First-principles data

[LAK on r²SCAN geometries] a-InGaZnO4 (cooling rate 270 K/ps), O atom (bonded to 3 In and 1 Zn; 2.95 Å from the defect) at an O vacancy (charge +2; the missing O was bonded to 1 In and 3 Zn; nearest metals Zn at 1.9 Å, Zn at 2.1 Å, In at 2.6 Å, Zn at 2.9 Å and Ga at 3.3 Å) (remark: such values missed their lab check; a learned potential made the glass; includes a lasting rearrangement of the glass): quadrupole coupling C_Q of ¹⁷O = -1.76 MHz
[r²SCAN with semicore states] amorphous oxide of In and Ga in the atomic ratio 1:1, O atom (bonded to 2 In and 1 Ga at 1.80 to 2.22 Å), pristine, quenched model 4 (remark: such values missed their lab check; a learned potential made the glass): quadrupole coupling C_Q of ¹⁷O = 4.72 MHz